We ran PBEsol at r2SCAN's lattice on a complex of a substitutional nitrogen impurity at the oxygen site and the lithium interstitial in quartz (SiO₂) in P3₂21, No. 154 (q = +1, point group C1) and found that its average N–Si bond length over 2 bonds to the defect N is 1.721 Å.

When a neutral Al atom interacting with a neutral Cd atom in vacuum (lowest state found, head-on (180° c.m. scattering), c.m. energies) is calculated with scalar-relativistic ωB97M-V (remark: not checked against measurements), the turning-point distance for a collision energy of 1 eV is 2.144 Å, the turning-point distance for a collision energy of 3 eV is 1.909 Å, the turning-point distance for a collision energy of 10 eV is 1.593 Å, the turning-point distance for a collision energy of 30 eV is 1.297 Å, the turning-point distance for a collision energy of 100 eV is 1.012 Å and the turning-point distance for a collision energy of 300 eV is 0.775 Å.